Computed values

Compound & Symmetry & System & Method & Remark & Result \\
\hline
AuCuF6 & P21/c & (010) surface, 11.0 Å film & PET-MAD-S 1.6 (machine-learned potential) & - & surface energy γ 0.58 J m⁻² \\
AuPS$_2$ & Pm & freestanding sheet, N = 3 layers & HSE06+D3 & - & cleaving energy 0.28 J m⁻² \\
Ni3AuO & Pm-3m & - & PBEsol+DMFT & - & largest paramagnetic-state d-shell local moment at long times 0.318 μ_B; largest instantaneous d-shell moment m$_{inst}$ 1.038 μ_B \\
Ru6IrAg & P4/mmm & neutral O interstitial, 32-atom cell & vdW-DF-cx & - & density of states N(E) averaged over approximately E$_F$ ± 0.4 eV 1.108 states/eV per atom \\
MoRuAl & I4mm & substitutional zinc on the aluminum site (Zn$_{\mathrm{Al}}$), 1 in every 9 substituted & r2SCAN+SOC & - & density of states N(E) averaged over approximately E$_F$ ± 0.4 eV 0.505 states/eV per atom \\
PbO$_2$ (110) surface & I4/m & 15.9 Å thick film & TASK & - & E$_{vac}$ − E$_{VBM}$ 7.95 eV \\
Zr2Ti2CrN5 & I4/mmm & (110) surface, 8.7 Å film & r2SCAN+rVV10 & - & net spin moment 0.31 μB/atom \\
CaY$_2$Cu (110) surface & P4/mmm & 7.4 Å thick film & HSEsol+SOC & - & work function Φ 3.00 eV \\
CdSn$_3$Se$_4$ (10$\bar{1}$0) surface & R$\bar{3}$m & 3.6 Å thick film & LDA & doubtful: it includes the strain energy of another functional's geometry & surface energy γ 0.49 J m⁻² \\
Li$_2$PdTeO$_6$ & R3 & - & r2SCAN & - & unit cell dimension a 5.127 Å; c 14.28 Å \\
AgF$_3$ (001) surface & Pnma & 8.4 Å thick film & PBEsol & - & nearest-neighbor distance averaged over all atoms 1.940 Å; slab thickness d between the centres of the outermost atoms 8.064 Å; minimum atomic pair distance r$_{min}$ 1.871 Å \\
Nb4Al2CN & P-3m1 & Sb substituting for Nb (next to 3 C), 25% Sb & r2SCAN & - & density of states N(E) averaged over approximately E$_F$ ± 0.4 eV 0.465 states/eV per atom \\